DFT results

| formula | case | method | remark | surface stress along the cell's 3.01 Å edge (positive if tensile) [N/m] | surface stress perpendicular to the cell's 3.01 Å edge (positive if tensile) [N/m] | magnitude of the shear surface stress along the cell's 3.01 Å edge [N/m] |
|---|---|---|---|---|---|---|
| freestanding (100)-oriented film of rocksalt ZnO (Fm-3m, 4 cation layers thick) | bare | r2SCAN+rVV10 | not checked against measurements | 4.18 | 4.17 | 0.00 |